DFT results

- a-Ga₂O₃ with interstitial H: DD-PBE0 (remark: a learned potential made the glass; the activation energy is too high, to judge by measurements) standard deviation over samples of the long-range migration barrier from the deepest site (charge +1) 0.19 eV
- an O vacancy in amorphous Ga-Zn oxide (Ga:Zn = 1:5): HSE06 (relaxed in HSE06) (remark: a learned potential made the glass; not checked against measurements) standard deviation over samples of the long-range migration barrier from the deepest site (charge +2) 0.12 eV
- interstitial H in amorphous In-Ga oxide (In:Ga = 1:2): HSE06 (remark: a learned potential made the glass; the activation energy is too high, to judge by measurements) standard deviation over samples of the long-range migration barrier from the deepest site (charge +1) 0.18 eV